* BaMgS2 in Pmmn: r2SCAN+D4+SOC electron effective mass 0.49 m_0
* Sr$_{2}$La$_{3}$ScSn$_{2}$O$_{12}$ in R3: GGA-PBEsol electron effective mass 0.53 m_0
* InGa2Al2P5 in Cm: r²SCAN (remark: doubtful) electron effective mass 0.36 m_0
* BaGe$_{7}$As$_{6}$P$_{6}$ in P-1: GGA-PBEsol (remark: doubtful) electron effective mass 0.52 m_0
* Te$_{2}$Se in P6$_{3}$mc, 2D sheet, 2 layers: r2SCAN+D4 electron effective mass 0.10 m_0
* Li$_{2}$AgAsSe$_{2}$S$_{2}$ in Fmm2: vdW-DF-C09 (remark: doubtful) electron effective mass 0.45 m_0
* Ba4SrAu2O8 in I4/mmm: PBEsol+D3(BJ) electron effective mass 0.63 m_0
* Mg$_{2}$HgZnS$_{4}$ in P3m1: GGA-PBEsol electron effective mass 0.17 m_0
* LiAgAlGaS$_{4}$ in I-4: r²SCAN electron effective mass 0.29 m_0
* Zn$_{3}$AsPO$_{8}$ in P1: HSE electron effective mass 0.40 m_0
* Mg$_{2}$Zn$_{3}$SSe$_{4}$ in R3m: GGA-PBEsol electron effective mass 0.14 m_0
* HBiSe$_{2}$O$_{6}$ in Cc, 2D sheet, 1 layer: r2SCAN+D3(BJ) electron effective mass 1.89 m_0
* Zn5Cd3Te8 in P1: GGA-PBEsol electron effective mass 0.12 m_0
* AcGaF6 in R-3m: HSE electron effective mass 0.46 m_0
* InAl$_{2}$AsSb$_{2}$ in Imm2: TASK electron effective mass 0.19 m_0
* Ge$_{3}$SeTe$_{2}$ in P3m1: r²SCAN electron effective mass 0.23 m_0
* AlGa3S4Se2 in Cm: GGA-PBEsol (remark: doubtful) electron effective mass 0.26 m_0
* YGa$_{3}$Cu$_{4}$O$_{8}$ in C2/m: GGA-PBEsol electron effective mass 0.48 m_0
* In5GaTeSe5 in Cm: DFT-LDA (remark: doubtful: the gap is so narrow that the bands may be inverted) electron effective mass 0.06 m_0
* ZnIn$_{2}$S$_{4}$ in P-42m: HLE17 electron effective mass 0.26 m_0
* Al$_{3}$PAs$_{2}$ in P6$_{3}$mc: r²SCAN electron effective mass 0.35 m_0
* Sn$_{3}$Se$_{2}$S$_{4}$ in P-1, 2D sheet, 1 layer: rev-vdW-DF2 (remark: doubtful) electron effective mass 0.37 m_0
* LaHI$_{2}$ in Cmcm: rVV10 electron effective mass 1.45 m_0
* Ga$_{4}$Al$_{2}$In$_{2}$TeSe$_{3}$S$_{4}$ in Cm: r2SCAN+D3(BJ) electron effective mass 0.18 m_0